Compound  Case  Theory  Remark  Height above the adsorbate-free surface's top heavy atom [Å]
fluorinated monoclinic HfO2(-111), with 18.3 F per nm²  C atom (bonded to O and Co; C-O 1.14 Å, C-Co 1.80 Å; one of 5 alike) of intact adsorbed dicobalt hexacarbonyl tert-butylacetylene, coverage 0.76 per nm²  r2SCAN+rVV10  the surface is metastable, as it has a lower form; a bond of the surface opens  1.8